First-principles data

formula & space group & case & theory & remark & result \\
\hline
tetragonal GaNaS$_2$ & I4/mcm & - & HSE06 & - & formation energy -1.01 eV/atom \\
monoclinic Ge$_4$TaV & C2/m & - & r²SCAN & without LO-TO splitting & highest zone-center phonon 252 cm-1 \\
orthorhombic ordered Na$_2$AgBr$_{0.5}$Cl$_{2.5}$ & Cmmm & - & PBEsol & - & mean electronic relative permittivity 3.559; long-wavelength refractive index (mean over directions) 1.886 \\
orthorhombic OTe$_2$Zn$_3$ & Cmc2$_1$ & - & r2SCAN-L & doubtful: it includes the strain energy of another functional's geometry & energy of mixing from ZnO and ZnTe in the P63mc structure 108.6 meV/atom \\
trigonal C$_5$Si$_2$TaW$_2$ & P3m1 & - & HSE12 & - & volume 11.9 Å³/atom \\
trigonal CdLiO$_2$Rb & P3m1 & - & PBEsol & doubtful & mean electronic relative permittivity 4.240; long-wavelength refractive index (mean over directions) 2.059 \\
cubic Pd$_7$Sr & Fm$\bar{3}$m & same cell size and shape as CaPd$_7$ & SG4 & - & density of states within about 0.2 eV of the Fermi level 1.346 states/eV per atom \\
NbTiSi & I4/mmm & - & PBEsol & without LO-TO splitting & highest zone-center phonon 401 cm-1 \\